Simulation summary

## amorphous InGaZnO4 of low density (5.24 g/cm³), O atom (bonded to 1 In and 3 Zn; 3.98 Å from the defect) at interstitial H (charge +1; as a hydroxyl; nearest metals Zn at 2.4 Å, Zn at 2.4 Å, In at 2.7 Å, In at 2.7 Å and In at 2.7 Å)
LAK on r2SCAN geometries results
remark: such values missed their lab check; a learned potential made the glass
NQCC C_Q for ¹⁷O: 1.56 MHz